First-principles data

- amorphous InGaZnO4, reaction Zn-O + H2 → Zn-H + H-O of one molecule with one Zn-O bond, at one 2.05 Å bond picked as typical, with the attacked Zn bonded to 5 O, and the leaving O to 2 In and 2 Zn at angles of 94°, 101° and 118° to the bond: r2SCAN+rVV10 (remark: this method missed its lab check on reaction energies; a learned potential made the glass; other bonds change too; the search is unsure in glasses with a metal; reducing the cations instead may be far more favourable) energy of reaction from the separated gas molecule and glass, negative when energetically favored 1.24 eV
- hexagonal Co(6$\bar{1}$$\bar{5}$0) slab (space group #194), unreconstructed, terrace ending in a close pair of planes, vicinal to (10-10), second lowest-energy edge termination in PBEsol, whose least coordinated atom is Co with 5 neighbours: r2SCAN+rVV10 on rescaled PBEsol geometries (remark: not checked against measurements) vacuum work function 4.57 eV; vs experiment: Co (phase not stated): work function = 5 eV (typical literature value)
- β-Si$_{3}$N$_{4}$(0001) slab terminated by 6.0 NH$_{2}$ and 6.0 NH per square nanometer of surface, surface N atom (bonded to H and Si, and to V of the adsorbate; donating an H bond to N; level with the adsorbate-free surface's top heavy atom) beside the adsorbed product of the step N-H* + VO(OiPr)3 → N-VO(OiPr)2* + iPrOH, coverage 0.67 per nm²: HSE06 ΔSCF on r2SCAN+rVV10 geometries (remark: its lab check passed, but had no case like this; the product may have lower forms) BE(N 1s) relative to E$_{vac}$ of the surface prior to adsorption (single-line experimental calibration) 401.11 eV, N 1s CLS relative to the substrate component 0.67 eV
- Si nitride Si-N scission by H$_{3}$PO$_{4}$ (Si(NH$_{2}$)$_{3}$-NH$_{2}$ cluster, aqueous phase), no further explicit waters, etchant at 1 mol/L, associative path: PBE0-D3(BJ)/SMD//B3LYP-D4 (remark: this method missed its lab check; the change with temperature is unreliable; ωB97M-V's Si-N barriers are far below those from measured etch rates) log10 of the pseudo-first-order Eyring rate constant per bond in s⁻¹ at 80 °C and 1 mol/L etchant 7.5, log10 of the pseudo-first-order Eyring rate constant per bond in s⁻¹ at 160 °C and 1 mol/L etchant 9.0
- F-terminated Si(100)-(2×1) (one F per dimer atom), C atom (in C2H5O; bonded to 2 H, O and C) of reacted Si(OEt)4 (split into C6H15FO3Si (with F from the slab, with no bond to the surface) and C2H5O (on Si)), coverage 0.85 per nm²: HSE06 ΔSCF on r2SCAN+rVV10 geometries (remark: not checked against measurements; other products may be lower) ΔE$_{B}$ C 1s (ref. C bonded to 2 H, O and C in gaseous TEOS) -0.21 eV
- diffusion of Cr along the Cu(111)–β-Si$_{3}$N$_{4}$(0001) coincidence boundary, matched at 9:1 surface cells, rotated by 0°, Si3N4 strained by -0.3% and -0.3%: DFT (PBEsol) (remark: the same calculation in r2SCAN missed its lab check; an idealized interface) segregation energy relative to the most stable site in bulk Cu (negative = favourable) -0.57 eV
- 3C-SiC, $\mathrm{P_{Si}}$–$\mathrm{V_{Si}}$ center, 3C polytype, charge 0, spin 3/2, about Cs symmetry, nucleus: C with 3 Si at 1.84 Å, with the most spin: r2SCAN on HSE06 geometries net spin within the atom's Voronoi cell 0.680 electrons
- TiN (space group Fm-3m), (223) surface, unreconstructed, vicinal to Ti-ended (111), second lowest-energy edge termination in PBEsol at midway chemical potentials, whose least coordinated atom is Ti with 3 neighbours, with 0.33 more N atoms per period than the crystal and its terraces would have: RPBE on rescaled PBEsol geometries (remark: not checked against measurements) E$_{surf}$ (chemical potentials midway between the pure elements' limits) 2.90 J/m²
- As dangling bond (backed by two Ga and one Al) with O in place of the As near the interface of Al2O3 on As-terminated GaAs(001), 1.0 Å into the GaAs from interface 2, the lower As-terminated (001) face of GaAs against Al2O3: HISS (remark: one site in one model; shallow levels aren't counted) charge state stable throughout the band gap of GaAs 0.00 e
- extra O atom at an interstitial site near the amorphous ZrO$_{2}$/amorphous Al$_{2}$O$_{3}$ interface, 2.6 Å into the amorphous Al2O3 from interface 2, bonded to 2 Al + 1 O at charge +2, bonded to 3 Al at charge -2: r2SCAN meta-GGA (remark: one site in one model; the defect moves or rebonds away from this site; not converged with the cell's size; its depth differs with its charge; the same calculation in HSE06 missed its lab check) defect effective U parameter centered on charge state -1 -0.08 eV
- GaN, $\mathrm{In_{Ga}}$–$\mathrm{Mn_{Ga}}$ center, charge +1, spin 3/2, about C1 symmetry, nucleus: Mn with 4 N at 1.86 to 1.93 Å, part of the defect and with the most spin: HSE06 hybrid DFT (remark: transition-metal guests' couplings missed their lab check; the orbital term is left out, and may be large) ⁵⁵Mn A-tensor principal component (smallest in magnitude) -44.7 MHz, ⁵⁵Mn principal HFCC A$_{ii}$ (intermediate in magnitude) -76.4 MHz, ⁵⁵Mn hyperfine matrix eigenvalue with the largest absolute value -131 MHz, core-polarization (CP) term of the ⁵⁵Mn isotropic HFCC -253 MHz
- bare Cu2O(111), N atom (bonded to 2 C and Hf, and to Cu of the surface; one of 2 alike) of intact adsorbed HfCp(NMe2)3, coverage 0.81 per nm²: PBEsol ΔSCF on r2SCAN+rVV10 geometries (remark: not checked against measurements; another termination may be more stable; the surface is metastable, as it has a lower form; partly dissociated, with a bond stretched by over 18%) core-level N 1s binding-energy shift relative to N bonded to 2 C and Hf in gaseous HfCp(NMe2)3, a mean over 3 such atoms 0.34 eV